First-principles data

Compound & Space group & Case & Theory & Remark & Result & measured \\
\hline
F⁺ fragment ion production via e⁻ + CF$_3$OH → CF$_2$OH + F⁺ + 2e⁻ in the gas phase & - & parent molecule: trifluoromethanol & PBE0-D3(BJ)//ωB97X-D3(BJ) & - & thermodynamic energy threshold E$_{thr}$ at 0 K 22.73 eV & - \\
amorphous HfO$_2$ surface bearing 6.7 OH groups per nm² & - & reaction O-[C3H9Si]* + Hf(NMe2)4 → O-Hf(NMe2)3* + [C3H9Si]NMe2 (Hf(NMe2)4 = tetrakis(dimethylamido)hafnium) at a full inhibitor layer of (diethylamino)trimethylsilane (bound by SiMe3(NEt2) + H* → SiC3H9* + C4H11N; 2.5 per nm²), less one molecule per cell,, A = 1.19 nm², P = 10 Pa & transition-state theory on HSE06-D3(BJ)//r²SCAN+rVV10 & not checked against measurements; an unconfirmed saddle; one patch of a glass that a learned potential made; other bonds change too; with estimated vibrations & log10(r$_{net}$ / s⁻¹) per site at 150 °C, competing reactions neglected -14.0; log10(r$_{net}$ / s⁻¹) per site at 250 °C, competing reactions neglected -12.8; log10(r$_{net}$ / s⁻¹) per site at 350 °C, competing reactions neglected -11.9 & - \\
HfSi (201) & Pnma, orthorhombic & outer planes as cut: Si/Si/HfSi/Hf at depths of 0.0/0.3/0.9/1.5 Å, axes: 6.9 × 3.8 × 5.2 Å & r²SCAN+rVV10//rev-vdW-DF2 & not checked against measurements & electron work function 4.69 eV & - \\
amorphous Al$_2$O$_3$ surface bearing 7.2 OH groups per nm² & - & Mo(CO)6 adsorbed on a full inhibitor layer of pivalic acid (bound by tBuCOOH + OH* → C5H9O2* + H2O; 3.6 per nm²), 1.11 nm² periodic slab model & transition-state theory on ωB97M-V//r²SCAN+rVV10 & not checked against measurements; one patch of a glass that a learned potential made; the slab has a lower form; with estimated vibrations & common logarithm of k$_{des}$ in s⁻¹ for the molecularly adsorbed species leaving intact at 150 °C 12.9 & - \\
OH on GaN(0001) with 75% of top Ga sites capped by NH$_2$ and 25% by NH$_3$ & - & molecular adsorption, coverage 0.95 nm⁻² & ωB97M-V//r²SCAN+rVV10 & not checked against measurements; the slab has an unscreened polarization field; at best metastable, as a reacted form is lower in r2SCAN+rVV10 & adsorption energy E$_{ads}$ (negative = exothermic) -0.29 eV & - \\
amorphous SiO$_2$ surface bearing 4.1 OH groups per nm² & - & reaction [C4H9O3P]H* + Ru(EtCp)(dmpd) → [C4H9O3P]Ru(EtCp)* + Hdmpd (Ru(EtCp)(dmpd) = (2,4-dimethylpentadienyl)(ethylcyclopentadienyl)ruthenium) at a full inhibitor layer of butylphosphonic acid (bound by BuPO3H2 + OH* → PC4H10O3* + H2O; 3.4 per nm²), less one molecule per cell,, A = 1.45 nm², P = 10 Pa & transition-state theory on r²SCAN+rVV10 & not checked against measurements; one patch of a glass that a learned potential made; the slab has a lower form; with estimated vibrations & Arrhenius activation energy of the gaseous product's desorption step, 250 °C 1.80 eV; log10 of the attempt frequency for desorption of the volatile product in s⁻¹ at 250 °C 19.6; log10 k in s⁻¹ for the product desorption step at 250 °C 2.3 & - \\
Ir substituting for one Mo atom at a depth of 2.1 Å in Mo(110) & - & - & BEEF-vdW on rescaled rev-vdW-DF2 geometries & the same calculation in rev-vdW-DF2 missed its lab check on pure metals & formation energy of substitutional Ir on the Mo site (referenced to the elemental solids) 0.38 eV; impurity segregation energy, E(this site) − E(same site type 4.4 Å deep) 0.05 eV & - \\
free-standing h-BN monolayer with an Mo adatom & - & - & r²SCAN+rVV10 & the electrons may not be bound; such values missed their lab check & (-/0) CTL above the VBM 5.23 eV; ε(0/-1) vs. vacuum -0.81 eV & - \\
bare (0001) face of ruthenium & - & bis(2,4-dimethylpentadienyl)ruthenium adsorbed on a full inhibitor layer of (dimethylamino)trimethylsilane (bound by SiMe3(NMe2) → SiC5H14N* + ½ H2; 1.9 per nm²), less one molecule per cell,, 1.57 nm² periodic slab model & rev-vdW-DF2//r²SCAN+rVV10 & not checked against measurements; the inhibitors move aside, over an unknown barrier & adsorption energy for molecular (undissociated) adsorption, negative if favorable -1.58 eV & - \\
amorphous In-Ga-Zn oxide (In:Ga:Zn = 1:1:4) & - & O atom (bonded to 2 In and 2 Zn; 3.75 Å from the defect) at interstitial H (charge -1; as a hydroxyl; nearest metals Zn at 2.5 Å, In at 2.5 Å, Zn at 2.6 Å, Zn at 2.6 Å and In at 2.7 Å) & DFT (r2SCAN) & not checked against measurements; a learned potential made the glass; it may ionize in a larger cell; metals trap two of the electrons, and in HSE06 such forms are almost never as stable as charge +1; includes a lasting rearrangement of the glass; without the cell's charged background, about 0.2 eV higher per unit of positive charge; with the core hole its sign may differ & initial-state O 1s core-level binding energy shift relative to the O average in the defect-free film 0.33 eV; defect-induced initial-state shift in the O 1s binding energy of the same atom 0.69 eV & - \\
a-InGaO (In:Ga = 3:1) & - & O atom (bonded to 2 In and 1 Ga; 2.89 Å from the defect) at an O vacancy (charge 0; the missing O was bonded to 1 In and 2 Ga; nearest metals Ga at 1.5 Å, In at 1.9 Å, Ga at 2.4 Å, Ga at 2.7 Å and Ga at 3.5 Å) & DFT (r2SCAN) & not checked against measurements; a learned potential made the glass; with the core hole its sign may differ & initial-state O 1s core-level binding energy shift relative to the O average in the defect-free film -0.19 eV; defect-induced initial-state shift in the O 1s binding energy of the same atom 0.05 eV & - \\
the gas-phase oxidative addition Rh(acac)(CO) + NH3 → RhH(acac)(NH2)(CO) & - & acac: acetylacetonate & ωB97X-D3(BJ) & - & singlet TS entropy relative to isolated reactants (T = 298 K, p = 1 bar) -154.0 J/(mol K); zero-point energy correction to the activation enthalpy from separated reactants (singlet pathway) -1.5 kJ mol⁻¹ & - \\
pair of bare Cu(111) and, as its reference, amorphous SiO$_2$ with 4.1 OH/nm² & - & initial uptake of HfCl4 after the inhibitor CF3COOH (100 Pa; a layer with a one-molecule gap in each cell wherever it stays), under 10 Pa of precursor & transition-state theory on rev-vdW-DF2//r²SCAN+rVV10 (no better than guessing on published processes) & this method missed its lab check on sticking probabilities; first steps on ideal surfaces, not a film's selectivity; one patch of a glass that a learned potential made; the limits are for a further step that takes 1 s or no time; the slab has a lower form; this approach missed its lab check on selectivity; uptake on Cu(111) is rough & lower bound on the base-10 logarithm of the uptake rate on Cu(111) relative to SiO$_2$ at 250 °C -7.1; lower bound on the base-10 logarithm of the uptake rate on Cu(111) relative to SiO$_2$ at 350 °C -10.1; upper end of the range of log10(rate on Cu(111) / rate on SiO$_2$) for uptake at 250 °C -4.0; upper end of the range of log10(rate on Cu(111) / rate on SiO$_2$) for uptake at 350 °C 0.9 & - \\
H_i in amorphous In$_2$O$_3$ & - & averaged over sites & DD-PBE0 & a learned potential made the glass; not checked against measurements; some of its traps are shallow in r2SCAN, and may ionise in a larger cell & ΔE(hydride → OH beside 2 trapped e⁻, q = -1) -0.67 eV & - \\
CH$_3$CH(CH)O adsorbed on the TiSi$_2$ (131) facet terminated by silicon and titanium (C54 structure, a axis shortest, c axis longest) & - & - & rev-vdW-DF2 & - & sum of net atomic Bader charges over the adsorbate -1.64 e; ΔWF on adsorption, 1.11 nm² per adsorbate -0.05 eV; ω$_{max}$ of the adsorbate (harmonic) 3027 1/cm & - \\
the gas-phase dissociative electron attachment e⁻ + SeH(CF3) → SeH⁻ + CF3 & - & - & PBE0-D3(BJ)//ωB97X-D3(BJ) & not checked against measurements & thermodynamic energy threshold E$_{thr}$ at 0 K 0.55 eV & - \\
S_Si defect in the topmost plane of the Si-terminated (011) surface of PtSi & - & b < a < c setting & BEEF-vdW on rescaled rev-vdW-DF2 geometries & the same calculation in rev-vdW-DF2 missed its lab check on pure metals; metastable, as the impurity lies lower away from the site & E$_{sub}$ (S from H$_2$S(g) − H$_2$(g), Si to Si(s)) 0.18 eV; impurity segregation energy, E(this site) − E(same site type 5.1 Å deep) -1.67 eV & - \\
β-Si$_3$N$_4$ & - & C-on-Si substitution adjacent to a H interstitial, μ$_{tot}$(q = 0) = 1 μB, μ$_{tot}$(q = -1) = 0 μB, q = 0 in a metastable atomic configuration & DFT (r2SCAN) & it has rearranged away from the named sites; one charge is never the lowest (negative U); such values missed their lab check & reorganisation energy λ for q = 0, starting at the q = -1 equilibrium geometry 0.76 eV; Huang–Rhys factor for lattice relaxation after the charge-state change -1 → 0, evaluated in charge state 0 9.6; effective phonon energy at charge 0, 0/-1 configuration coordinate 69 meV; reorganisation energy λ for q = -1, starting at the q = 0 equilibrium geometry 0.89 eV; Huang–Rhys factor for lattice relaxation after the charge-state change 0 → -1, evaluated in charge state -1 10; effective phonon energy at charge -1, 0/-1 configuration coordinate 78 meV & - \\
O vacancy in an Mo(110)–a-Al$_2$O$_3$–Mo(110) sandwich containing 6.2 surplus O atoms per nm² & - & 1.2 Å from the outermost atomic plane of the electrode at interface 2, coordinated by 1 Al and 3 Mo, 8.9×10¹³ cm⁻² & LAK & one site in one model; only its sign was checked against measurements & ΔΦ$_B$,n (> 0 when the effective work function increases) -0.05 eV & - \\
diamond cubic Si & - & substitutional Sn dopant adjacent to a Cu interstitial, charge +1, atom: Sn with 4 Si at 2.53 to 2.59 Å and 1 Cu at 2.77 Å, part of the defect & HSE06 ΔSCF on r²SCAN geometries & such values missed their lab check, which had only other elements; one k-point can split like atoms by about 0.3 eV & Sn 3d XPS chemical shift vs. Sn on the Si site (q = 0) 0.45 eV & - \\
an isolated pair of neutral Zr and Tl atoms & - & lowest electronic state found, spin-unrestricted & scalar-relativistic LDA & unlike r2SCAN's & net number of unpaired spins at a separation of 0.4 Å 1; net number of unpaired spins at a separation of 1.3 Å 3; net number of unpaired spins at a separation of 1.5 Å 3; net number of unpaired spins at a separation of 1.8 Å 1; net number of unpaired spins at a separation of 2 Å 1; net number of unpaired spins at a separation of 2.2 Å 1 & - \\
free pair of neutral calcium and cobalt atoms & - & head-on impact, CM-frame energies, lowest electronic state obtained & scalar-relativistic r²SCAN & not checked against measurements & closest-approach distance at 300 eV 0.693 Å; closest-approach distance at 1000 eV 0.503 Å; closest-approach distance at 3000 eV 0.336 Å & - \\
reaction TaH3(cyclo[CCHCHCHCH])(Cp)* → TaH3(Cp)* + cyclo[CCHCHCHCH]* on Si-terminated TaSi2(10-12) & - & - & harmonic transition-state theory on optB88-vdW//rev-vdW-DF2 & the same calculation in rev-vdW-DF2 missed its lab check on barriers; the surface itself rearranges; the barrier may be too low, as DFT didn't follow the whole path & log10 of the reverse reaction rate per site in s⁻¹ at unit coverages and 300 °C 1.5 & - \\
amorphous InGaZnO4 of low density (4.75 g/cm³) & - & Zn atom (bonded to 4 O; 3.08 Å from the defect) at an O vacancy holding two H (charge +2; as one H on metal and a hydroxyl; the missing O was bonded to 2 In, 1 Ga and 1 Zn; nearest metals Ga at 1.9 Å, In at 2.2 Å, In at 2.6 Å, Zn at 2.6 Å and Zn at 3.5 Å) & LAK on r²SCAN geometries & such values missed their lab check; a learned potential made the glass & nuclear quadrupole coupling constant C_Q of ⁶⁷Zn 26.3 MHz & - \\
hexafluorobutadiene adsorbed on bare NiAl(110) & - & molecular adsorption, coverage 1.08 nm⁻² & r²SCAN+rVV10 & at best metastable, as a reacted form is lower in r2SCAN+rVV10 & smallest interatomic distance between non-bonded adsorbate F and surface Al atoms 3.29 Å & - \\
Ru(EtCp) adsorbed on Ru/Si-terminated CsCl-type RuSi(110) & - & - & rev-vdW-DF2 & - & nearest surface Si distance from adsorbate Ru 2.38 Å; shortest ruthenium-ruthenium bond from adsorbate to surface 2.49 Å; maximum C–C bond distance in the adsorbate 1.52 Å; longest intra-adsorbate Ru-C bond length 2.27 Å & - \\
zincblende AlP & F$\bar{4}$3m, cubic & N-on-P substitution, neutral, defect concentration 1 × 10²⁰ cm⁻³ & r²SCAN + T-matrix and Boltzmann transport & this method missed its lab check & mean defect scattering rate of 1 THz phonons 0.029 ns⁻¹; mean defect scattering rate of 1.5 THz phonons 0.20 ns⁻¹; mean defect scattering rate of 2 THz phonons 0.88 ns⁻¹; mean defect scattering rate of 3 THz phonons 7.9 ns⁻¹; mean defect scattering rate of 4 THz phonons 37 ns⁻¹; mean defect scattering rate of 6 THz phonons 130 ns⁻¹ & - \\
Si$_3$N$_4$-covered Si(001) & - & Si atom (bonded to 1 H at 1.70 Å and 4 Si at 2.34 to 2.51 Å; bonded to the added H; 9.1 Å into the Si from the interface) at interstitial H (charge -1; 8.1 Å into the Si from the interface) in a stack & PBEsol ΔSCF on HSE06 geometries & atoms' shifts narrowly missed their lab check; one small model of the interface; the frozen core made Si's shifts 12% too large in test molecules & defect-induced shift in the Si 2p binding energy of the same atom -0.41 eV; initial-state contribution to the Si 2p core-level shift relative to the same atom without the defect -0.42 eV; screening part of the defect-induced Si 2p core-level shift (same atom, with vs. without the defect) 0.01 eV & - \\
a free-standing (110) film of 4 cation layers cut from rutile (P42/mnm) GeO2 & - & 2×1 cell, with 2 H2O taken up on each face per 36 Å² cell & one-shot HSE06 on r²SCAN+rVV10 orbitals and geometries & the same calculation in r2SCAN+rVV10 missed its lab check & surface energy (mean of both faces, relative to the crystal and free H2O at 0 K) -0.08 J/m^2; adsorption energy per H$_2$O relative to the bare film (negative if favorable) -1.241 eV & - \\
F$_2$ over Ir(111) partly covered by a (2×2) O adlayer of one-quarter monolayer in fcc threefold hollows & - & coverage 0.98 per nm², reacted: split into 2 × F (on Ir), 1 F-F bond opened & r²SCAN+rVV10 & - & net atomic (Bader) charge on the original adsorbate atoms -1.15 e; ΔΦ$_{ads}$ 0.73 eV & - \\
gas-phase ion-pair formation e⁻ + SnH2(NCMe) → SnH(NCMe)⁺ + H⁻ + e⁻ & - & NCMe: acetonitrile & PBE0-D3(BJ)//ωB97X-D3(BJ) & not checked against measurements & thermodynamic energy threshold E$_{thr}$ at 0 K 7.89 eV & - \\
C & Fd$\bar{3}$m, cubic & - & RPBE & - & cell length a 3.588 Å & a = 3.57 Å (cubic, 298 K) \\